| Compound | System | Method | Remark | Result |
|---|---|---|---|---|
| non-crystalline HfO$_{2}$ with an areal fluorine density of 6.7 atoms nm⁻² | reaction F* + HfCl4 → Cl* + HfFCl3 at a full inhibitor layer of aniline (bound by aniline → aniline*; 3.3 per nm²), 10 Pa gas pressure, 1.19 nm² cell | transition-state theory on r²SCAN+rVV10 | not checked against measurements; from a constrained structure, not a true saddle; one patch of a glass that a learned potential made; the slab has a lower form; the top may be a constrained point on the way into the layer; with estimated vibrations | log10 of the net rate per site in s⁻¹ at 150 °C, ignoring competing reactions -0.9; log10 of the net rate per site in s⁻¹ at 250 °C, ignoring competing reactions -1.0; log10 of the net rate per site in s⁻¹ at 350 °C, ignoring competing reactions -0.9 |
| bare Ru(0001) | reaction C2H5S* → C2H5* + S* at a full inhibitor layer of ethanethiol (bound by EtSH → C2H5S* + ½ H2; 6.3 per nm²), 1.57 nm² cell | transition-state theory on optB88-vdW//r²SCAN+rVV10 | r2SCAN+rVV10 missed its lab check on layers' densities and losses; its electronic state is in doubt; the loss may only thin the layer; the product can fall back, so it assumes a further step that takes 1 s; the products may lie far above their lowest places; with estimated vibrations | log10 of the net rate per site in s⁻¹ at 150 °C, ignoring competing reactions 0.2; log10 of the net rate per site in s⁻¹ at 250 °C, ignoring competing reactions 0.1; log10 of the net rate per site in s⁻¹ at 350 °C, ignoring competing reactions 0.0; log10 of the net rate per site in s⁻¹ at 450 °C, ignoring competing reactions 0.0 |